At the DFT (r2SCAN) level, an In atom (neighbours O at 2.01, 2.05, 2.08, 2.30 and 2.34 Å; nearest metal Ga at 3.14 Å; 4.95 Å from the defect) at an O vacancy holding two H (charge +1; as two H on metals; the missing O was bonded to 1 Ga and 2 Zn; nearest metals Zn at 1.7 Å, Zn at 2.6 Å, Ga at 3.5 Å, Zn at 3.5 Å and Zn at 3.5 Å) in InGaZnO₄ in the amorphous state (remark: a learned potential made the glass; this method's Ga and In couplings were 30 to 70% too small in two measured radicals; the isotropic part lacks core polarization; this form is never the stable one in HSE06) shows a ¹¹⁵In isotropic hyperfine coupling constant of 15.3 MHz, a weakest principal hyperfine coupling to the indium-115 nucleus of 14.6 MHz, a principal value of A(¹¹⁵In) with the second-largest magnitude of 14.6 MHz and a ¹¹⁵In hyperfine coupling tensor principal component (largest in magnitude) of 16.7 MHz.